We ran LAK on r²SCAN geometries on an H atom (neighbours Zn at 1.73 Å (which has 4 O); nearest O at 2.42 and 2.46 Å) with the most spin in its sphere at interstitial H (charge 0; as H on metal; nearest metals Zn at 1.7 Å, Zn at 2.7 Å, Zn at 2.8 Å, Ga at 2.9 Å and Zn at 3.0 Å) in amorphous InGaZnO$_{4}$ (a-InGaZnO$_{4}$) (remark: a learned potential made the glass; this form is never the stable one in HSE06) and found that its one-third of the trace of the ¹H hyperfine tensor is 1030 MHz, its smallest-magnitude principal value of the ¹H hyperfine tensor is 1030 MHz, its principal hyperfine parameter A$_{ii}$ of ¹H (second largest in magnitude) is 1030 MHz and its largest-magnitude eigenvalue of the ¹H hyperfine matrix is 1032 MHz.